Calculated properties

When an isolated system of two neutral magnesium atoms (state: lowest found, energy reference: free atoms) is calculated with scalar-relativistic CCSD(T) (remark: not checked against measurements), the interaction energy (1.4 Å apart) is 12.57 eV, the interaction energy (1.5 Å apart) is 10.07 eV, the interaction energy (1.6 Å apart) is 8.145 eV, the interaction energy (1.8 Å apart) is 5.388 eV, the interaction energy (2 Å apart) is 3.360 eV and the interaction energy (2.2 Å apart) is 1.990 eV.
We ran scalar-relativistic Hartree-Fock on an isolated pair of neutral Tc and Ir atoms (lowest electronic state found, relative to the separate atoms) (remark: not checked against measurements; lacks spin-orbit coupling, which matters here) and found that its interaction energy (1.8 Å apart) is 6.483 eV and its interaction energy (2 Å apart) is 2.851 eV.
When an isolated pair of neutral Ga and Lu atoms (lowest electronic state found, relative to the separate atoms) is calculated with scalar-relativistic PBE0 (remark: not checked against measurements), the interaction energy (0.8 Å apart) is 437.9 eV, the interaction energy (0.9 Å apart) is 264.8 eV, the interaction energy (1 Å apart) is 165.4 eV, the interaction energy (1.1 Å apart) is 105.3 eV, the interaction energy (1.2 Å apart) is 67.83 eV and the interaction energy (1.3 Å apart) is 44.24 eV.
When an isolated neutral C–Os atom pair (state: lowest found, energy reference: free atoms) is calculated with scalar-relativistic r²SCAN (remark: not checked against measurements), the interaction energy (0.5 Å apart) is 691.3 eV, the interaction energy (0.6 Å apart) is 382.4 eV and the interaction energy (0.7 Å apart) is 216.9 eV.
When an isolated neutral S–V atom pair (state: lowest found, energy reference: free atoms) is calculated with scalar-relativistic r²SCAN (remark: not checked against measurements), the interaction energy (0.2 Å apart) is 7154.8 eV, the interaction energy (0.25 Å apart) is 4594.9 eV, the interaction energy (0.3 Å apart) is 3043.5 eV, the interaction energy (0.35 Å apart) is 2069.5 eV, the interaction energy (0.4 Å apart) is 1459.6 eV and the interaction energy (0.45 Å apart) is 1063.7 eV.
We ran scalar-relativistic MP2 on an isolated neutral Li–Nb atom pair (state: lowest found, energy reference: free atoms) (remark: not checked against measurements) and found that its interaction energy (1.4 Å apart) is 5.217 eV, its interaction energy (1.5 Å apart) is 3.797 eV, its interaction energy (1.6 Å apart) is 2.656 eV, its interaction energy (1.8 Å apart) is 0.921 eV and its interaction energy (2 Å apart) is -0.002 eV.
When an isolated pair of neutral Xe and Cs atoms (lowest electronic state found, relative to the separate atoms) is calculated with scalar-relativistic MP2 (remark: not checked against measurements), the interaction energy (1.5 Å apart) is 72.92 eV, the interaction energy (1.6 Å apart) is 55.21 eV, the interaction energy (1.8 Å apart) is 31.14 eV, the interaction energy (2 Å apart) is 17.55 eV, the interaction energy (2.2 Å apart) is 9.937 eV and the interaction energy (2.4 Å apart) is 5.596 eV.
We ran scalar-relativistic LDA on an isolated neutral Li–Cu atom pair (state: lowest found, energy reference: free atoms) (remark: not checked against measurements) and found that its interaction energy (0.3 Å apart) is 727.7 eV, its interaction energy (0.35 Å apart) is 492.4 eV, its interaction energy (0.4 Å apart) is 347.2 eV, its interaction energy (0.45 Å apart) is 253.1 eV, its interaction energy (0.5 Å apart) is 188.7 eV and its interaction energy (0.6 Å apart) is 108.0 eV.
When an isolated neutral Sc–W atom pair (state: lowest found, energy reference: free atoms) is calculated with scalar-relativistic CCSD(T) (remark: not checked against measurements; lacks spin-orbit coupling, which matters here; less sure, as one determinant describes the pair poorly), the interaction energy (1.8 Å apart) is 0.185 eV and the interaction energy (2 Å apart) is -1.190 eV.
We ran scalar-relativistic ωB97M-V on an isolated neutral P–Y atom pair (state: lowest found, energy reference: free atoms) (remark: not checked against measurements) and found that its interaction energy (1.1 Å apart) is 76.67 eV, its interaction energy (1.2 Å apart) is 49.68 eV, its interaction energy (1.3 Å apart) is 31.86 eV, its interaction energy (1.4 Å apart) is 20.40 eV, its interaction energy (1.5 Å apart) is 12.96 eV and its interaction energy (1.6 Å apart) is 7.735 eV.
We ran scalar-relativistic CCSD(T) on an isolated neutral Mn–Ge atom pair (state: lowest found, energy reference: free atoms) (remark: not checked against measurements) and found that its interaction energy (0.25 Å apart) is 8485.7 eV, its interaction energy (0.3 Å apart) is 5515.4 eV, its interaction energy (0.35 Å apart) is 3798.0 eV, its interaction energy (0.4 Å apart) is 2604.8 eV, its interaction energy (0.7 Å apart) is 417.7 eV and its interaction energy (0.8 Å apart) is 260.2 eV.
When an isolated neutral Zr–Ta atom pair (state: lowest found, energy reference: free atoms) is calculated with scalar-relativistic r²SCAN (remark: not checked against measurements; r2SCAN's free Zr atom has a configuration that isn't the lowest in CCSD(T); lacks spin-orbit coupling, which matters here), the interaction energy (1.1 Å apart) is 132.8 eV, the interaction energy (1.2 Å apart) is 81.98 eV, the interaction energy (1.3 Å apart) is 49.81 eV, the interaction energy (1.4 Å apart) is 29.28 eV, the interaction energy (1.5 Å apart) is 16.29 eV and the interaction energy (1.6 Å apart) is 8.236 eV.
When an isolated neutral He–Ar atom pair (state: lowest found, energy reference: free atoms) is calculated with scalar-relativistic Hartree-Fock (remark: the same calculation in r2SCAN missed its lab check on noble gases' repulsion below 80 eV), the interaction energy (1.2 Å apart) is 11.49 eV, the interaction energy (1.3 Å apart) is 8.348 eV, the interaction energy (1.4 Å apart) is 5.994 eV, the interaction energy (1.5 Å apart) is 4.265 eV, the interaction energy (1.6 Å apart) is 3.012 eV and the interaction energy (1.8 Å apart) is 1.477 eV.
We ran scalar-relativistic Hartree-Fock on an isolated neutral I–Re atom pair (state: lowest found, energy reference: free atoms) (remark: not checked against measurements) and found that its interaction energy (0.4 Å apart) is 8537.7 eV, its interaction energy (0.45 Å apart) is 5921.9 eV, its interaction energy (0.5 Å apart) is 4249.0 eV, its interaction energy (0.6 Å apart) is 2351.0 eV, its interaction energy (0.7 Å apart) is 1357.9 eV and its interaction energy (0.8 Å apart) is 809.8 eV.
When an isolated neutral Li–Cs atom pair (state: lowest found, energy reference: free atoms) is calculated with scalar-relativistic r²SCAN (remark: not checked against measurements), the interaction energy (0.35 Å apart) is 963.4 eV, the interaction energy (0.4 Å apart) is 701.0 eV, the interaction energy (0.45 Å apart) is 526.1 eV, the interaction energy (0.5 Å apart) is 403.1 eV, the interaction energy (0.6 Å apart) is 244.7 eV and the interaction energy (0.7 Å apart) is 153.4 eV.
We ran scalar-relativistic MP2 on an isolated neutral H–I atom pair (state: lowest found, energy reference: free atoms) (remark: not checked against measurements) and found that its interaction energy (0.6 Å apart) is 74.69 eV, its interaction energy (0.7 Å apart) is 45.11 eV, its interaction energy (0.8 Å apart) is 26.69 eV, its interaction energy (0.9 Å apart) is 14.92 eV, its interaction energy (1 Å apart) is 7.405 eV and its interaction energy (1.1 Å apart) is 2.672 eV.
When an isolated pair of neutral H and V atoms (lowest electronic state found, relative to the separate atoms) is calculated with scalar-relativistic LDA (remark: not checked against measurements), the interaction energy (1.2 Å apart) is -0.835 eV and the interaction energy (1.3 Å apart) is -1.837 eV.
We ran scalar-relativistic CCSD(T) on an isolated system of two neutral palladium atoms (state: lowest found, energy reference: free atoms) (remark: not checked against measurements) and found that its interaction energy (1 Å apart) is 212.5 eV, its interaction energy (1.1 Å apart) is 136.1 eV, its interaction energy (1.2 Å apart) is 87.50 eV, its interaction energy (1.3 Å apart) is 56.18 eV, its interaction energy (1.4 Å apart) is 35.49 eV and its interaction energy (1.5 Å apart) is 21.87 eV.
When an isolated pair of neutral K and Tl atoms (lowest electronic state found, relative to the separate atoms) is calculated with scalar-relativistic Hartree-Fock (remark: not checked against measurements; lacks spin-orbit coupling, which matters here), the interaction energy (1.6 Å apart) is 21.78 eV, the interaction energy (1.8 Å apart) is 11.60 eV, the interaction energy (2 Å apart) is 6.313 eV, the interaction energy (2.2 Å apart) is 3.466 eV, the interaction energy (2.4 Å apart) is 1.909 eV and the interaction energy (2.6 Å apart) is 1.072 eV.
We ran scalar-relativistic MP2 on an isolated neutral Y–I atom pair (state: lowest found, energy reference: free atoms) (remark: not checked against measurements) and found that its interaction energy (0.4 Å apart) is 5605.0 eV, its interaction energy (0.45 Å apart) is 4006.8 eV, its interaction energy (0.5 Å apart) is 2976.0 eV, its interaction energy (0.6 Å apart) is 1729.8 eV, its interaction energy (0.7 Å apart) is 1025.1 eV and its interaction energy (0.8 Å apart) is 619.3 eV.
When an isolated pair of neutral Ti and Nb atoms (lowest electronic state found, relative to the separate atoms) is calculated with scalar-relativistic LDA (remark: not checked against measurements), the interaction energy (0.25 Å apart) is 9389.4 eV, the interaction energy (0.3 Å apart) is 6228.8 eV, the interaction energy (0.35 Å apart) is 4218.4 eV, the interaction energy (0.4 Å apart) is 2911.2 eV, the interaction energy (0.45 Å apart) is 2084.7 eV and the interaction energy (0.5 Å apart) is 1532.2 eV.
When an isolated neutral Xe–Hf atom pair (state: lowest found, energy reference: free atoms) is calculated with scalar-relativistic PBE0 (remark: not checked against measurements; lacks spin-orbit coupling, which matters here), the interaction energy (1.2 Å apart) is 138.4 eV, the interaction energy (1.3 Å apart) is 96.04 eV, the interaction energy (1.4 Å apart) is 66.79 eV, the interaction energy (1.5 Å apart) is 46.43 eV, the interaction energy (1.6 Å apart) is 32.52 eV and the interaction energy (1.8 Å apart) is 16.12 eV.
We ran scalar-relativistic PBE0 on an isolated neutral Be–N atom pair (state: lowest found, energy reference: free atoms) (remark: not checked against measurements) and found that its interaction energy (0.25 Å apart) is 470.1 eV, its interaction energy (0.3 Å apart) is 311.6 eV, its interaction energy (0.35 Å apart) is 214.9 eV, its interaction energy (0.4 Å apart) is 153.7 eV, its interaction energy (0.45 Å apart) is 113.8 eV and its interaction energy (0.5 Å apart) is 86.87 eV.
We ran scalar-relativistic MP2 on an isolated neutral He–Te atom pair (state: lowest found, energy reference: free atoms) (remark: not checked against measurements) and found that its interaction energy (0.35 Å apart) is 624.3 eV, its interaction energy (0.4 Å apart) is 444.6 eV, its interaction energy (0.45 Å apart) is 326.9 eV, its interaction energy (0.5 Å apart) is 247.2 eV, its interaction energy (0.6 Å apart) is 149.3 eV and its interaction energy (0.7 Å apart) is 92.61 eV.